Calculated properties

DFT-r2SCAN predicts that the (101) surface of La3Ta2N6 (I4/mmm) has a surface energy of 1.33 J/m2.